DFT results

(001)-oriented Mg2ZnO3 surface [#71], 9.1 Å film
functional: LDA
remark: doubtful: it includes the strain energy of another functional's geometry
E_surf: 2.33 J/m^2

(001)-oriented Cd2P3I surface [#15], 14.7 Å film
functional: PBE
remark: doubtful: it includes the strain energy of another functional's geometry
E_surf: 0.61 J/m^2